Calculated properties

Q: What does r2SCAN+rVV10 give for RbAlSiTe4 (space group C2/c, #15)?
A: The E_form is -0.53 eV atom⁻¹.